Formula & Symmetry & System & Method & Remark & Result \\
\hline
Ru(0001) with a quarter monolayer of atomic oxygen adsorbed at hcp hollows in a (2×2) arrangement & - & surface Ru atom (bonded to H, O and 9 Ru; 1.1 Å below the adsorbate-free surface's top heavy atom; one of 2 alike) beside reacted dicobalt hexacarbonyl tert-butylacetylene (split into C12H9Co2O6 (on O and Ru) and H (on Ru)), at a coverage of 0.57/nm² & PBEsol ΔSCF on r²SCAN+rVV10 geometries & its lab check passed, but had no case like this; other products may be lower & Ru 3d5/2 BE (vs. E$_{F}$, one-point calibration to experiment) 280.03 eV; Ru 3d5/2 CLS relative to the substrate component 0.03 eV \\
amorphous Ta$_{2}$O$_{5}$ surface bearing 4.7 OH per square nanometer & - & etch step *Ta + *OH + HF(g) + HF(g) → *Ta-F + HF(g) + H2O(g) (HF turning OH into H2O, with a second HF as the proton's relay), at a site with one Ta that starts bonded to O at 1.88, O at 1.89, O at 1.90, O at 1.91 and O at 2.05 Å, 1.27 nm² cell & transition-state theory on RPBE//r²SCAN+rVV10 & not checked against measurements; a barrierless path may exist; a higher saddle may lie on the way; a lower path may exist; one patch of a glass that a learned potential made; the surface is metastable, as it has a lower form & decadic logarithm of the barrier-crossing rate constant in s⁻¹ from the adsorbed state at 25 °C 2.9; decadic logarithm of the barrier-crossing rate constant in s⁻¹ from the adsorbed state at 250 °C 7.3; decadic logarithm of the barrier-crossing rate constant in s⁻¹ from the adsorbed state at 600 °C 9.6 \\
zinc-blende GaSb & F-43m & Sb on Ga's site, in its lowest form at each charge & DD-r²SCAN & not checked against measurements & defect relaxation volume for q = 0 24.8 Å3; rate of change of formation energy with (001) in-plane biaxial tensile strain at charge 0 -98 meV/%; ∂E$_{form}$/∂ε for [110] uniaxial loading with free lateral relaxation, tensile strain positive, charge 0 -48 meV/% \\
monoclinic zirconia & - & La–Ta defect pair (La$_\text{Zr}$–Ta$_\text{Zr}$), charge -1, spin 1/2, about C1 symmetry, nucleus: Ta with 7 O at 1.99 to 2.25 Å, part of the defect and with the most spin & DD-PBE0 on HSE06 geometries & - & ∫(ρ↑ − ρ↓) dV over the atom's Voronoi cell 0.625 electrons \\
pristine GaN (10$\bar{1}$0) facet & - & C atom (bonded to 3 H and C; one of 3 alike) of intact adsorbed AlEt3, at a coverage of 1.01/nm² & HSE06 ΔSCF on r²SCAN+rVV10 geometries & its lab check passed, but had no case like this; at best metastable, as a reacted form is lower & C 1s core ionization energy (relative to the vacuum level of the surface with no adsorbate, calibrated using one experimental peak) 289.89 eV \\
α-quartz silica & - & As–C defect pair (As$_\text{Si}$–C$_\text{O}$), spin magnetic moments of 0 and 1 μB in charge states -1 and -2, respectively, metastable in charge state -1 & DD-r²SCAN & it has rearranged away from the named sites; one charge is never the lowest (negative U); the pair isn't bound at some charges; such values missed their lab check & lattice relaxation energy in charge state -1, starting from the relaxed structure of charge state -2 2.61 eV; Huang–Rhys factor in charge state -1, starting from the geometry of charge state -2 87; ħΩ (charge -1, -1/-2 configuration coordinate) 27 meV; ħΩ (charge -2, -1/-2 configuration coordinate) 31 meV; full width at half maximum of the emission band at 0 K for hole capture at charge -2 0.66 eV \\
the reaction ZrCpCl3* + Si* → ZrCpCl2* + SiCl* on Si-terminated ZrSi2(021) (axes c < a < b) & - & - & rev-vdW-DF2 & this method puts whole depositions too far uphill & reaction energy with each species adsorbed separately -0.65 eV \\
ZrSiO4 & I41/amd & F on O's site next to a vacancy of Zr, charge 0, spin 1/2, about C1 symmetry, nucleus: O with 1 Si at 1.63 Å and 2 Zr at 2.13 to 2.29 Å, 2.84 Å from the atom with the most spin & r²SCAN on HSE06 geometries & this charge is never the stable one; the sign means little, as η is near 1 & nuclear quadrupole coupling constant of ¹⁷O 2.68 MHz \\
amorphous In-Ga-Zn oxide (In:Ga:Zn = 5:1:6) & - & 11 non-hydroxyl O atoms (those within 4 Å of the defect) at interstitial H (charge -1; as a hydroxyl; nearest metals Zn at 2.6 Å, In at 2.7 Å, Ga at 2.8 Å, Zn at 2.8 Å and In at 2.8 Å) & DFT-r2SCAN & not checked against measurements; a learned potential made the glass; it may ionize in a larger cell; metals trap two of the electrons, and in HSE06 such forms are almost never as stable as charge +1; without the cell's charged background, about 0.2 eV higher per unit of positive charge & average O 1s XPS binding-energy shift (initial-state approximation, referenced to the same atoms without the defect) -0.02 eV \\
diffusion of the pair of substitutional Mo and a vacancy on Ni sites along the (110) twin boundary in MnP-type NiSi & - & - & DFT-PBEsol & not checked against measurements & migration energy barrier in the [001] direction 2.34 eV; migration energy barrier in the [1$\bar{1}$0] direction 2.34 eV; lowest-direction migration energy relative to bulk 0.23 eV; migration barrier in the easiest direction minus the bulk's, plus the segregation energy -0.66 eV \\
monoclinic HfO2 & P21/c & Zr on Hf's site next to interstitial H, charge 0, spin 1/2, about C1 symmetry, nucleus: Hf with 7 O at 2.04 to 2.26 Å, 5.67 Å from the atom with the most spin & r²SCAN on HSE06 geometries & hardly checked against measurements for such a metal; this charge is never the stable one; the isotropic part lacks core polarization & isotropic component of the ¹⁷⁷Hf hyperfine tensor 8.88 MHz; ¹⁷⁷Hf dipolar HFC A$_{dip}$ (A∥ = A$_{iso}$ + 2A_dip) -0.23 MHz \\
amorphous mixed oxide of indium, gallium and zinc in the atomic proportions 4:1:1 & - & In atom (bonded to 4 O; 3.28 Å from the defect) at an O vacancy with one H 3.6 Å away (charge -1; as H on metal; the missing O was bonded to 2 In, 1 Ga and 1 Zn; the metals nearest to the vacant site are Zn at 1.8 Å, In at 1.8 Å, Zn at 2.5 Å, In at 2.7 Å and In at 3.5 Å) & DFT-r2SCAN & such values missed their lab check, which had only other elements; a learned potential made the glass; it may ionize in a larger cell; metals trap two of the electrons, and in HSE06 such forms are almost never as stable as charge +1 & indium-115 quadrupolar coupling C_Q -160 MHz; asymmetry parameter of the nuclear quadrupole interaction 0.38 \\